When F on As's site in zinc-blende AlAs (space group F-43m) is calculated with HSE06, the most positive stable charge state is 2 e and the lowest stable defect charge state is 0.00 e.
When electron-impact cracking of SiF₃(OAc) gas to SiF₃⁺ + OAc + 2e⁻ is calculated with r2SCAN-D4//ωB97X-D3(BJ) (remark: not checked against measurements), the thermodynamic energy threshold E_thr at 0 K is 14.15 eV.
We ran harmonic transition-state theory on rev-vdW-DF2 on the reaction Ru(EtCp)(dmpd)* + O* → Ru(CH3C(CH)CHC(CH2)CH3)(EtCp)* + OH* on Ru(0001) (dmpd: 2,4-dimethylpentadienyl) (remark: this method missed its lab check on barriers; an adsorbed state has a lower form, perhaps behind a barrier) and found that its common logarithm of the rate constant of the forward reaction in s⁻¹ per site, at 200 °C and unit coverages is 2.6, its common logarithm of the rate constant of the forward reaction in s⁻¹ per site, at 300 °C and unit coverages is 4.4 and its common logarithm of the rate constant of the forward reaction in s⁻¹ per site, at 400 °C and unit coverages is 5.8.
When Ni(EtCp)2 adsorbed on bare Cu(111) (coverage 0.67 per nm², reacted: split into NiC7H9 (on Cu) and C7H9 (on Cu), 5 Ni-C bonds opened) is calculated with r2SCAN+rVV10 (remark: this method missed its lab check; other products may be lower), the energy of reactive adsorption from the gas phase, negative for exothermic adsorption is -2.54 eV.
When the reaction [C4H10O3P]H* + Hf(MeCp)2Me(OMe) → [C4H10O3P]Hf(MeCp)2(OMe)* + CH4 (Hf(MeCp)2Me(OMe) = methoxo(methyl)bis(methylcyclopentadienyl)hafnium) at a full inhibitor layer of butylphosphonic acid (bound by BuPO3H2 + OH* → PC4H10O3* + H2O; 3.3 per nm²) on OH-terminated amorphous HfO₂ (6.7 OH nm⁻²) (surface cell area 1.19 nm², p = 10 Pa) is calculated with transition-state theory on rev-vdW-DF2//r2SCAN+rVV10 (remark: not checked against measurements; one patch of a glass that a learned potential made; other bonds change too; with estimated vibrations), the log10 of the site-normalized net reaction rate in s⁻¹ at 150 °C, with competing channels neglected is -5.3, the log10 of the site-normalized net reaction rate in s⁻¹ at 250 °C, with competing channels neglected is -4.8 and the log10 of the site-normalized net reaction rate in s⁻¹ at 350 °C, with competing channels neglected is -4.5.
We ran ωB97M-V/C-PCM//B3LYP-D4 on the solution-phase reaction H₂O + Zr(OH)₃(NH₂) → NH₃ + Zr(OH)₄ (solvent: water) (1 M in pure H2O, no dissociation, no explicit solvent waters) (remark: checked against only a few measurements) and found that its Gibbs free energy of reaction at 25 °C is -80.5 kJ/mol.
When the reaction WF6 → WF5* + F* (opening one of the surface's Si-O bonds) on OH-terminated amorphous SiO₂ (4.1 OH nm⁻²) (1.45 nm² surface unit cell) is calculated with r2SCAN+rVV10 (remark: not checked against measurements; one patch of a glass that a learned potential made; the slab has a lower form), the reaction energy before product desorption, relative to the separated reactants is -1.06 eV.
When SiF adsorbed on Co/Si-terminated CoSi(100) (1.17 nm² surface supercell) is calculated with optB88-vdW//rev-vdW-DF2 (remark: not checked against measurements), the integral formation energy per adsorbate at 0.9 nm⁻² coverage, vs. HF(g), SiH₄(g) and H₂(g) is -1.39 eV, the integral formation energy per adsorbate at 3.4 nm⁻² coverage, vs. HF(g), SiH₄(g) and H₂(g) is -1.77 eV, the integral formation energy per adsorbate at 5.1 nm⁻² coverage, vs. HF(g), SiH₄(g) and H₂(g) is -1.72 eV, the integral formation energy per adsorbate at 6.8 nm⁻² coverage, vs. HF(g), SiH₄(g) and H₂(g) is -1.74 eV, the integral formation energy per adsorbate at 8.5 nm⁻² coverage, vs. HF(g), SiH₄(g) and H₂(g) is -1.73 eV and the integral formation energy per adsorbate at 10.2 nm⁻² coverage, vs. HF(g), SiH₄(g) and H₂(g) is -1.69 eV.
We ran HSE06 ΔSCF on r2SCAN+rVV10 geometries on an O atom (bonded to Mo) of intact adsorbed MoO2Cl2 on clean Ge(100)-p(2×2) with buckled dimers (adsorbed at a surface density of 0.78 × 10¹⁴ per cm²) (remark: not checked against measurements; less sure, as electrons probably drifted into a level that the hole pulls down) and found that its O 1s core-electron binding energy shift (ΔCEBE) relative to O bound to Mo in an isolated MoO₂Cl₂ molecule is -2.74 eV.
When an O atom (bonded to 2 Ga and 1 Zn at 1.85 to 2.01 Å) in amorphous Ga-Zn oxide (Ga:Zn = 2:1) (defect-free, quenched sample 2) is calculated with r2SCAN (remark: such values missed their lab check; a learned potential made the glass), the C_Q(¹⁷O) is 4.84 MHz and the quadrupolar asymmetry is 0.59.
When the electron-impact fragmentation of Mo(CO)₂ gas into the anion Mo(CO)⁻ and the cation CO⁺ is calculated with r2SCAN-D4//ωB97X-D3(BJ) (remark: not checked against measurements; a ground state's spin is unsure), the thermodynamic energy threshold E_thr at 0 K is 15.09 eV.
We ran LAK on Zr3Rh5 (space group Cmcm) (r2SCAN structure, axes b < c < a) and found that its areal ballistic conductance for transport normal to the (111) plane is 0.299 ×10¹⁵ S/m².
When an isolated pair of neutral Ca and Lu atoms (lowest electronic state found, relative to the separate atoms) is calculated with scalar-relativistic PBE0 (remark: not checked against measurements), the V(r = 1.3 Å) is 42.00 eV, the V(r = 1.4 Å) is 28.91 eV, the V(r = 1.5 Å) is 20.07 eV, the V(r = 1.6 Å) is 14.08 eV, the V(r = 1.8 Å) is 7.189 eV and the V(r = 2 Å) is 3.759 eV.
When the cyclo[CH₂CH₂CH₂CH₂CHCH] surface species on tungsten (110) is calculated with rev-vdW-DF2, the ΔZPE of adsorption is -0.09 eV, the Bader net charge Q_ads is -0.81 e, the work function shift on adsorption at 1 adsorbate per 1.14 nm² is -0.90 eV and the maximum harmonic vibrational wavenumber of the adsorbate is 2979 cm^-1.
When Mo(110) slab, initially bare, with Cl surface coverage of 10.7 atoms per square nanometre (surface unit cell of 0.84 nm²) is calculated with rev-vdW-DF2//r2SCAN+rVV10 (remark: r2SCAN+rVV10 missed its lab check on level shifts), the WF is 5.37 eV and the ΔWF vs. unmodified surface is 0.60 eV.
When the reaction Si-CH3 + HBr → Si-Br + CH4 of one molecule with one Si-CH3 bond in amorphous Si₃₆N₂₂C₂₈H₅₄ (SiCN:H, [H] = 39 at.%) (TS at a single typical site (before reaction: bond length 1.86 Å, Si under attack with 2 N and 2 C neighbors, departing C with 3 H and 1 Si at 110°, 111° and 112° to the bond)) is calculated with r2SCAN+rVV10 (remark: the glass is a bond-switching model), the q_Bader(attacked Si) is 2.79 e, the net atomic charge of the leaving C from Bader analysis is -0.11 e, the Bader effective charge of the Br atom originating from the molecule is -0.74 e and the transferred-H Bader charge is -0.06 e.